First-principles data

According to PBEsol on HSE06 geometries, a Ti$_\text{Hf}$-N$_\text{i}$ pair in baddeleyite-type HfO$_2$ (charge +2, spin 1/2, about C1 symmetry, nucleus: Hf with 7 O at 2.06 to 2.28 Å and 1 N at 2.43 Å, 2.43 Å from the atom with the most spin) (remark: the isotropic part lacks core polarization) has an A$_{iso}$(¹⁷⁷Hf) of -6.07 MHz and an axial part (A∥ − A$_{iso}$)/2 of the ¹⁷⁷Hf hyperfine tensor of -0.44 MHz.

At the DFT (LDA) level, Pca2₁ ZrO$_2$ with 3.12% Y on cation sites and 1.56% H on anion sites (no applied stress, Zr$_{31}$YO$_{63}$H quasirandom supercell (one configuration), homogeneous reversal via polar-spacer layer interchange) (remark: the same calculation in r2SCAN+rVV10 missed its lab check; real films switch at far lower fields) shows an intrinsic coercive field for forward switching, from the steepest slope of the energy path of 9.4 MV/cm and an intrinsic coercive field from the maximum slope of the switching path, backward of 9.7 MV/cm.

According to RPBE + Boltzmann transport, In1 Pd2 (Pnma, #62) (remark: the same calculation in r2SCAN missed its lab check) has a ρ$_{ph}$ along the a axis at 295 K of 28.7 μΩ·cm, a b-axis phonon-limited resistivity at 295 K of 11.7 μΩ·cm, an electrical resistivity due to phonon scattering at 295 K, current along c of 8.38 μΩ·cm and a directionally averaged electron-phonon resistivity at 295 K of 12.5 μΩ·cm.

According to DFT-r2SCAN, H interstitial in amorphous In-Hf-Zn-O (In:Hf:Zn = 3:1:2) (average over samples, Fermi energy at the conduction band bottom, with respect to ½H$_2$) (remark: a learned potential made the glass; the activation energy is too high, to judge by measurements on In-Ga-Zn oxides) has an E$_f$ + E$_m$ (lowest formation energy, long-range migration barrier), q = +1 of 0.29 eV.